Computed values

[v2-sregTM] Zr3Ge2 (space group P4/mbm), neutral zirconium vacancy defect (VZr) (6-fold site), 30-atom host supercell: density of states within about 0.4 eV of the Fermi energy = 0.726 states/eV per atom
[r2SCAN] LaGa2Ge2 (space group P-3m1), neutral gallium vacancy defect (VGa), 30-atom host supercell: average outward breathing displacement of the defect's nearest neighbours = 0.079 Å, maximum change in position of a host atom = 0.267 Å
[MGGAC] NaCdVO4 (space group Cmcm), substitutional chlorine on the oxygen site (Cl_{O}) (2-fold site), 1-in-16 replacement: total spin magnetic moment of the cell = 0.982 μB, highest spin magnetic moment among all atomic sites = 0.923 μB
[PET-OMAD-S (machine-learned potential)] Pd6CuAg3Sb2 (space group Cm): isotropic shear modulus μ (Hill approximation) = 42.11 GPa, VRH Young's modulus = 115.1 GPa, highest Γ-point phonon frequency of the simulation cell = 201.5 cm⁻¹, energy of mixing ΔE_mix (reference states: Pd3Ag2Sb and Pd3Cu2Sb, both in space group Cmmm) = 11.09 meV atom⁻¹, isotropic Poisson ratio (VRH) = 0.367, polycrystalline longitudinal sound velocity = 4.240 km s⁻¹
[HSE06] ZnHfN2 (11-20) (space group P3m1), film thickness 6.5 Å: calculated band gap = 3.07 eV
[vdW-DF] Mg2TiO4 (space group P4122), V substituting for Mg (6-fold site), 1 in 8: total spin magnetic moment of the cell = 3 μB, highest spin magnetic moment among all atomic sites = 2.283 μB
[HSE03] TaSnPt2Se8 (space group Pm), neutral Se vacancy (site 5 of 8), 24-atom cell: density of states within about 0.4 eV of the Fermi energy = 0.201 states/eV per atom
[HSE06] RbNaMgO2 (001) (space group C2/c), film thickness 9.3 Å: calculated Eg (direct) = 2.877 eV
[r2SCAN+D3(BJ)-ATM] TaMoO4 (space group I41md), (110) surface, 9.7 Å film: specific surface energy = 1.53 J m⁻²
[r2SCAN] SrCaMg2Ag4 (space group Pmm2): density of states within about 0.4 eV of the Fermi energy = 0.446 states/eV per atom
[r2SCAN] ZrSeS (space group Imma): mean separation ⟨d⟩ between selenium and its 3 closest neighbors = 2.698 Å
[PBEsol] Pd2CuSn (space group P4/mmm): density of states within about 0.4 eV of the Fermi energy = 0.408 states/eV per atom